DFT results

According to HISS, a Si dangling bond (backed by three O) with added OH near the interface of SiO2 on Si0.75Ge0.25(110) strained to Si (4.3 Å into the amorphous SiO2 from interface 2) (remark: one site in one model; shallow levels aren't counted; a lower structure may be missing) has a stable charge across the gap of Si0.75Ge0.25 of 0.00 e.

According to HSE06 hybrid DFT, a Si dangling bond (backed by one Ge, one O and one Si) with P in place of the Si near the interface of HfO2/SiO2 on Si0.75Ge0.25(001) strained to Si (0.6 Å into the Si0.75Ge0.25 from interface 1, the upper (001) face of Si0.75Ge0.25 against SiO2) (remark: one site in one model; shallow levels aren't counted) has a stable charge across the gap of Si0.75Ge0.25 of 0.00 e.